DFT results

* V_Si near the Si2N2O/Si(001) interface, Δz = 9.0 Å into Si from interface 2, site with coordination 4 (all Si): HSE06 (remark: one site in one model) spin-only total magnetic moment of the supercell, charge state +1 1 μ_B, shortest Si-Si distance across the vacancy in charge state +1 3.64 angstrom, maximum Hirshfeld spin moment on a single atom (Si), charge state +1 0.38 μ_B
* nitrogen substituting for oxygen together with added hydrogen near the amorphous Al2O3/amorphous InGa3Zn2O8 interface, in the amorphous InGa3Zn2O8, 2.5 Å away from interface 1: HSE06 (remark: one site in one model; the passivant doesn't stay bonded at the defect) spin-only total magnetic moment of the supercell, charge state +5 1 μ_B, maximum Hirshfeld spin moment on a single atom (N), charge state +5 0.52 μ_B
* N vacancy near the interface of pseudomorphic Al0.5Ga0.5N on GaN(0001), GaN side of interface 2, the N-face (000-1) of GaN facing Al0.5Ga0.5N, 6.1 Å in, 4 Ga neighbours: HSE06 (remark: one site in one model) spin-only total magnetic moment of the supercell, charge state +3 0.00 μ_B, shortest Ga-Ga distance across the vacancy in charge state +3 3.87 angstrom
* Si dangling bond (backed by three Si) with added NH2 near the interface of SiO2 on Si0.75Ge0.25(001) strained to Si, 0.8 Å from interface 2 on the Si0.75Ge0.25 side: HSE06 (remark: one site in one model; its depth differs with its charge) spin-only total magnetic moment of the supercell, charge state 0 0.00 μ_B
* Si vacancy near the interface of SiO2 on the polar faces of 4H-SiC (model 3), z = 3.2 Å on the 4H-SiC side of interface 1 (Si-face (0001) 4H-SiC against SiO2), bonded to 4 C atoms: HSE06 (remark: one site in one model; the defect moves or rebonds away from this site) spin-only total magnetic moment of the supercell, charge state +2 0.00 μ_B, shortest C-C distance across the vacancy in charge state +2 1.50 angstrom
* interstitial H atom close to the interface of amorphous Al2O3 with single-layer MoS2, monolayer MoS2, 0.1 Å from interface 2, O CN = 1 at q = +1, Al CN = 1 at q = -1: HSE06+D3(BJ) (remark: one site in one model) spin-only total magnetic moment of the supercell, charge state -1 0.00 μ_B, nearest-neighbour distance of the H atom (H–Al), q = -1 1.612 angstrom, Q(H) from IAO analysis, charge state -1 -0.28 e
* Mo-substitutional Ga in freestanding ML 2H-MoTe2: HSE06 (remark: the spin is unsure; such sites, shapes and spins missed their lab check) total spin magnetisation (q = 0) 3 μ_B
* interstitial Ir solute atom in amorphous Si:H with c_H = 10 at.%, charge state 0, averaged over cells: r2SCAN (remark: a learned potential made the glass; a saddle is unconfirmed) total magnetic moment at the transition state of migration 1 μ_B, Ir nearest-neighbor distance at the top of the migration barrier 2.28 angstrom, network deformation energy of the glass in the activated state of the diffusion hop 1.93 eV
* As vacancy–F complex in the interface region of Al2O3 on the As-terminated (001) surface of GaAs, 0.7 Å below the upper Al2O3/As-terminated GaAs(001) interface (interface 1), in the GaAs: HSE06 (remark: one site in one model; its depth differs with its charge) spin-only total magnetic moment of the supercell, charge state +2 0.00 μ_B, nearest-neighbour distance of the F atom (F–Al), q = +2 1.771 angstrom, Q(F) from IAO analysis, charge state +2 -0.49 e
* Si4O5N2 on Si(001), Si dangling bond (backed by three Si, a model of the Pb1 centre) with Sb in place of the Si near the interface, 1.1 Å into the Si from interface 2: HSE06 (remark: one site in one model) spin-only total magnetic moment of the supercell, charge state +2 0.00 μ_B, nearest-neighbour distance of the Sb atom (Sb–O), q = +2 2.313 angstrom, Q(Sb) from IAO analysis, charge state +2 0.55 e
* N dangling bond backed by three Ga, with the N replaced by Se, near the Si3N4/polar GaN interfaces, 1.1 Å deep in GaN, interface 2, N-face (000-1) GaN/Si3N4: HSE06 (remark: one site in one model) spin-only total magnetic moment of the supercell, charge state 0 0.00 μ_B, nearest-neighbour distance of the Se atom (Se–Ga), q = 0 2.351 angstrom, Q(Se) from IAO analysis, charge state 0 -0.09 e
* gallium on the aluminum site near the Al2O3/GaN(0001) interface, Ga-face (0001) GaN/a-Al2O3 interface 1, site 2.8 Å into the Al2O3, bonded to 6 O: HSE06 (remark: one site in one model) spin-only total magnetic moment of the supercell, charge state 0 0.00 μ_B, nearest-neighbour distance of the Ga atom (Ga–O), q = 0 1.827 angstrom, Q(Ga) from IAO analysis, charge state 0 1.11 e